Simulation summary

Pb2Se3TeZn2 [Pm] by PBE+U => electron effective mass m* 0.23 m_e
K2NiF4-type O4Sr2Zr, +2.4% biaxial strain parallel to (001) by RPBE (remark: doubtful) => electron effective mass m* 0.59 m_e
AlGaO3 [Cm] by PBE+D4 => electron effective mass m* 0.41 m_e
ordered MoS0.25Se1.75 [P3m1], -0.8% biaxial strain parallel to (0001) by PBE+D3(BJ) => electron effective mass m* 0.55 m_e
InS, sheet, +1.6% uniaxial strain in its plane, at right angles to a shortest lattice vector, other dimensions held by PBEsol+D3(BJ) => electron effective mass m* 0.23 m_e
Mg3S5SeZn3 [P3m1] by DFT (r2SCAN) => electron effective mass m* 0.23 m_e
ordered Sr0.5Ba0.5H2 [P4/mmm] by DFT (PBE) => electron effective mass m* 0.52 m_e
α-GaHO2 [Pnma], uniaxial strain ε = +1.5% along [010] by DFT (r2SCAN) => electron effective mass m* 0.30 m_e
BN2Sc [Pmm2] by vdW-DF2 => electron effective mass m* 0.53 m_e
ordered ZnTe0.75S0.25 [P-43m], -2.4% biaxial strain in (001), no Poisson relaxation by DFT (PBEsol) => electron effective mass m* 0.24 m_e
PbI2, sheet by DFT (r2SCAN) => electron effective mass m* 0.29 m_e
AlGa2N4Sc [P3m1] by DFT (r2SCAN) => electron effective mass m* 0.24 m_e
Li2NbO6Ta [R-3], +2.4% biaxial strain parallel to (0001) by DFT (PBEsol) => electron effective mass m* 0.59 m_e
MgTe6Zn5 [R3] by DFT (PBE) => electron effective mass m* 0.10 m_e
CuAlBr4 [Cmmm] by PBE+D3(BJ) => electron effective mass m* 0.30 m_e
titanium tetrabromide [C2/c], -1.2% biaxial strain parallel to (001) by r2SCAN+D3(BJ) => electron effective mass m* 4.41 m_e
LiICl2 [R-3m] by PBEsol+D3(BJ) => electron effective mass m* 1.28 m_e
Ga2AlPAs2 [I-4m2] by DFT (PBE) => electron effective mass m* 0.07 m_e
GaSe, sheet by DFT (PBEsol) => electron effective mass m* 0.15 m_e
ordered In0.2Ga0.8N [R3m] by optB88-vdW => electron effective mass m* 0.10 m_e
Hf2KO6Sc [Amm2] by DFT (PBE) (remark: doubtful) => electron effective mass m* 2.29 m_e
ordered Ge0.2Si0.8 [C2/m], uniaxially strained by +3% along [010], zero transverse strain by GFN1-xTB (tight binding) => electron effective mass m* 0.39 m_e
α-sodium disulfide [P-62m], uniaxial strain ε = +1% along [11-20] by DFT (PBEsol) => electron effective mass m* 0.35 m_e
ε-indium monoselenide by PBE+D3(BJ) (remark: doubtful: the gap is so narrow that the bands may be inverted) => electron effective mass m* 0.06 m_e; vs observed: InSe (phase not stated): electron mass 0.143 m_e
ScSbTe3, sheet by DFT (PBE) => electron effective mass m* 0.47 m_e
MoSSe3Te2W2, ultrathin sheet by PW91 => electron effective mass m* 0.54 m_e
AlBN5Sc3 [Cm] by DFT (PBEsol) => electron effective mass m* 0.54 m_e
Al2GaInO6 [R3], -2% biaxial strain parallel to (0001) by DFT (PBE) => electron effective mass m* 0.31 m_e
magnesium orthotitanate [P4_122] by DFT (PBE) => electron effective mass m* 4.18 m_e
Br2NbSe2 [C2/m], +2.4% biaxial strain parallel to (001) by DFT (PBE) => electron effective mass m* 0.55 m_e
O5SiW [Pm], +0.5% biaxial strain parallel to (001) by DFT (PBE) (remark: doubtful) => electron effective mass m* 2.58 m_e
O6Pb2ScTa [Pmm2], uniaxial strain ε = -1% along [100] by DFT (r2SCAN) => electron effective mass m* 0.34 m_e